Calculated properties

Al$_2$LaSbO$_6$ (P4/mmm), superlattice period 1 + 1 | DFT-PBEsol | bulk modulus 205 GPa
FeMnB$_2$ (Pmc2$_1$) | SevenNet-0 (machine-learned potential) | bulk modulus 241 GPa
TaWMo$_4$ (Cmme), superlattice period 2 + 2 | PET-MAD-S 1.6 (machine-learned potential) | bulk modulus 184 GPa
Ni$_3$SeS (P3), superlattice period 3 + 3 | PET-OMat-S (machine-learned potential) | bulk modulus 116 GPa
HfZrS$_2$Se$_2$ (P3m1), superlattice period 1 + 1 | PET-MAD-S 1.6+D3(BJ) (machine-learned potential) | bulk modulus 34 GPa
TiSnO$_4$ (Cmmm), superlattice period 1 + 1 | rigid-ion Morse (force field) | bulk modulus 222 GPa
Cd$_2$MgZnTe$_4$ (I$\bar{4}$), superlattice period 1 + 1 | PET-OMat-S (machine-learned potential) | bulk modulus 36 GPa
Ga$_3$PAsSb (Cm) | PET-MAD-S 1.6 (machine-learned potential) | bulk modulus 62 GPa